Calculated properties

Compound, Space group, Method, Remark, Result
Cu2 Mo1 Ru1, "P4/mmm, No. 123", DFT-r2SCAN, -, lowest optical phonon at the zone centre (negative if imaginary) 110.0 cm⁻¹
Ba3Al3Si2GeH3, R3, DFT-PBEsol, doubtful, mean electronic relative permittivity 15.17; long-wavelength refractive index (mean over directions) 3.895